Chromium substituting for silicon (Cr_Si) in beta-silicon nitride (charge -2, spin 2, about Cs symmetry, nucleus: N with 2 Si at 1.66 Å and 1 Cr at 1.96 Å, 1.96 Å from the atom with the most spin) was studied in PBEsol on HSE06 geometries (remark: the sign means little, as η is near 1), where its C_Q(¹⁴N) equals -1.34 MHz.